At the TPSSh level, GaHg2AgSe2S2 [Fmm2] shows a V/N of 26 Å3/atom. According to PET-MAD-S 1.6 (machine-learned potential), KRbN2F [C2/m] has an isotropic aggregate VS of 2.002 km s⁻¹ and a θD from elastic constants of 245.5 K. At the DFT-LDA level, CoYLa [Immm] shows a density of electronic states g(E) within roughly 0.2 eV on either side of the Fermi level of 0.962 states/eV per atom. At the TASK level, Mg4Cd2Te3S3 [P1] shows a mh* (harmonic average over directions) of 0.719 m₀. At the DFT (PBEsol) level, Zn4RbP3 [R-3m] (remark: doubtful: the gap is so narrow that the bands may be inverted) shows an electron band mass of 0.29 m₀. According to r2SCAN meta-GGA, PbSbO2Br [P21/m] has a heat of formation of -1.4 eV atom⁻¹. At the DFT (PBEsol) level, CsCd4Bi3 [P4/mmm] shows a minimum optical phonon frequency ω_min at the Γ point (imaginary modes negative) of -29.45 1/cm. According to r2SCAN meta-GGA, AgSr2LiO4 [P4/mmm] (uniaxially strained by -3% along [001]) has a V/N of 14 Å3/atom.